Calculated properties

## Pd9MgZn2 (space group P-3m1)
r²SCAN-L results
density of states within about 0.4 eV of the Fermi level: 0.876 states/eV per atom
energy of mixing from Pd3Zn and Pd3Mg in the Pm-3m structure: 2.037 meV/atom

## strontium beryllium phosphide (SrBe2P2) (space group P-3m1)
BEEF-vdW results
energy of formation: -0.68 eV/atom

## ordered Ca2LaAl0.5In0.5O (space group I4/mmm)
HSE06 hybrid DFT results
density of states within about 0.4 eV of the Fermi level: 0.190 states/eV per atom
shear modulus (Hill average): 45.54 GPa
Young's modulus (Hill average): 109.1 GPa
highest zone-centre vibration of the computed cell: 320.9 cm⁻¹
Poisson's ratio (Hill average): 0.198
longitudinal speed of sound in a polycrystal: 5.345 km/s

## MgGaInSe2Te2 (space group C2)
HISS results
computed smallest direct gap: 2.264 eV

## sodium indium tin fluoride (NaInSnF6) (space group P312), +1% isotropic strain within the (0001) plane
HSE06 hybrid DFT results
strain normal to the (0001) plane: -1.217 %

## Nb3Mn2Pd intermetallic (space group P4/mmm)
r²SCAN-L results
computed band gap: 0.00 eV

## Mo2SiGe3 (space group Amm2)
DFT-LDA results
density of states within about 0.2 eV of the Fermi level: 0.189 states/eV per atom

## ordered Sr0.5Ca0.5YAu2Zn2 (space group C2/m)
DFT (PBEsol) results
bulk modulus: 67 GPa